Computed values

Within PBEsol, S substituting for P (site 2 of 2) in In6NP4As (R3) (1 in 8) is found to have an energy of substitution of -0.30 eV.

Within HSE06, Si substituting for Ga in In2GaAl3As6 (P1) (1 in 4) (remark: doubtful) is found to have an energy of substitution of 1.98 eV.

The (11-20) surface of CoCu2Al (R3m) (7.8 Å film) was studied in r²SCAN, where its D(E) averaged from about 0.2 eV below to about 0.2 eV above EF equals 0.463 states/eV per atom, its DOS spin polarization near EF equals -22.91 % and its highest spin moment of any atom equals 1.836 μ_B.

Within r²SCAN, MgZn3Cd2S2Se4 (Cm) is found to have an average electron effective mass of 0.15 m_0.

Within LDA, TiVRuSn(110) surface (F-43m) (film thickness 6.7 Å) is found to have a calculated band-gap energy of 0.00 eV.

MgAc2O4 (I4/mmm) was studied in r²SCAN, where its average electron effective mass equals 0.49 m_0.

Within r2SCAN+rVV10, a neutral Cr vacancy in AuCr4GaS8 (F-43m) (28-atom supercell, referenced to the pure elements) (remark: not the ground state) is found to have an energy of formation of 4.41 eV.

Cs2RbCr3Se6 (Cm) was studied in r²SCAN, where its ΔEf equals -1.07 eV atom⁻¹.

Within r2SCAN+SOC, La2Au6Al(11-20) surface (P-3m1) (film thickness 6.3 Å) is found to have a work function φ of 4.26 eV.

Neutral antisite Ag on the Sc sublattice in ScPdAuAg (I-4m2) (32-atom supercell, referenced to the pure elements) was studied in HSE06 (remark: doubtful: it includes the strain energy of another functional's geometry), where its energy of formation equals 2.10 eV.

Within PBEsol, W incorporated on the Zr sublattice in HfZrCGe (P-6m2) (1 out of 8) is found to have a D(E) averaged from about 0.4 eV below to about 0.4 eV above EF of 0.376 states/eV per atom.

Zn substituting for In in Pt4Pd5In4 (P-1) (1 in 8) was studied in r²SCAN, where its D(E) averaged from about 0.4 eV below to about 0.4 eV above EF equals 0.385 states/eV per atom.

P substituting for C (site 1 of 8) in Zr3NbSi4C8 (Pm) (1 in 16) was studied in PBEsol, where its D(E) averaged from about 0.4 eV below to about 0.4 eV above EF equals 0.280 states/eV per atom.

Within MS0, MgZn2Te3(100) surface (I-4m2) (film thickness 6.5 Å) is found to have an ionisation energy of 5.49 eV.

In2TeS4(100) surface (I4/m) (film thickness 14.5 Å) was studied in PBEsol+D3(BJ), where its calculated band-gap energy equals 1.37 eV.

La2NiAgZn(001) surface (P21/m) (film thickness 6.9 Å) was studied in SG4, where its calculated band-gap energy equals 0.00 eV.

ordered TlBr0.8I0.2(110) surface (C2/m) (film thickness 8.9 Å) was studied in HSE06, where its electron affinity (EA) equals 2.44 eV.

A neutral Si vacancy in ordered Ge0.8Si0.2 (I41/amd) (50-site supercell) was studied in B3LYP (remark: doubtful), where its total spin moment ms of the cell equals 2 μ_B.

Within GAM, Rh3Pd(110) surface (P4/mmm) (film thickness 3.8 Å) is found to have a D(E) averaged from about 0.2 eV below to about 0.2 eV above EF of 2.500 states/eV per atom.

Within HSE06+D3, HfZrS3Te (Pm) is found to have a calculated Eg (direct) of 0.694 eV.

Within PBEsol+DMFT, RhCo2Pt(100) surface (I-4m2) (film thickness 3.7 Å) is found to have a largest screened d-shell local moment in the paramagnetic phase of 1.824 μ_B and a largest instantaneous d-shell moment m_inst of 1.983 μ_B.

Zr2ZnGa3 (R-3m) was studied in HSE06, where its D(E) averaged from about 0.4 eV below to about 0.4 eV above EF equals 0.382 states/eV per atom.

Within RPA@r2SCAN, Mg2Pd6B (Fm-3m) is found to have a ΔEf of -0.61 eV atom⁻¹.

Within PBEsol, Mo incorporated on the Pt sublattice in L12 Pt3Ag (Pm-3m) (1 out of 24) is found to have a D(E) averaged from about 0.4 eV below to about 0.4 eV above EF of 0.801 states/eV per atom.

Within r²SCAN, HfTi2SiC4(11-20) surface (P3m1) (film thickness 8.4 Å) is found to have an ionisation energy of 3.92 eV.

NiAs-type IrSn(100) surface (film thickness 10.0 Å) was studied in PBEsol, where its D(E) averaged from about 0.2 eV below to about 0.2 eV above EF equals 0.640 states/eV per atom.

Within HSE06, neutral antisite P on the Al sublattice (site 3 of 3) in Ga5Al3P2As6 (Pm) (32-site supercell) (remark: doubtful) is found to have a calculated widest gap in the density of states around EF of 0.237 eV.

Within N12, ScHCl (R-3m) is found to have a D(E) averaged from about 0.2 eV below to about 0.2 eV above EF of 0.223 states/eV per atom.

Pt2CuGa (I4/mmm) was studied in HSE06, where its D(E) averaged from about 0.4 eV below to about 0.4 eV above EF equals 0.207 states/eV per atom.

Within PET-OMAD-S (machine-learned potential), W2S5O (I4/mmm) (remark: doubtful: the cell and its end members may not have kept one structure) is found to have a formation energy referenced to the Pm-3m phases of WO3 and WS3 of 16.26 meV per atom.

Within r²SCAN, Ba2MnCrP4O14 (P1) is found to have a net magnetization of 0.41 μB/atom.

Within optPBE-vdW, Mo5Pt4(110) surface (I4/mmm) (film thickness 17.7 Å) (remark: doubtful: it includes the strain energy of another functional's geometry) is found to have a surface energy σ of 2.19 J m⁻².